zinc on the gallium site near the interface of Al2O3 on cation-terminated In0.5Ga0.5As(001), 3.4 Å inside In0.5Ga0.5As from interface 1, the cation-terminated top In0.5Ga0.5As (001) surface capped by Al2O3 by DFT (r2SCAN) (remark: one site in one model; shallow levels aren't counted) → stable charge state q for EF anywhere in the In0.5Ga0.5As band gap -1 e
As vacancy in the interfacial region of pseudomorphic In0.5Al0.5As on In0.5Ga0.5As(001), 8.1 Å deep in In0.5Al0.5As from interface 2, site coordinated by 2 Al and 2 In by HISS (remark: one site in one model; shallow levels aren't counted) → stable charge state q for EF anywhere in the In0.5Ga0.5As band gap 1 e